Calculated properties

According to r²SCAN+rVV10, TaRu(101) grown on TiAlN2(001) [rock salt (100)] has a work of separation of 3.61 J/m², a shortest distance across of 2.33 Å and a contact potential of 3.15 eV.
At the r²SCAN+rVV10 level, tetragonal GeO2(110) grown on AlInAs2(100) [zincblende (110)] shows a work of separation of 0.95 J/m², a shortest distance across of 1.83 Å and an interface dipole of 1.14 eV.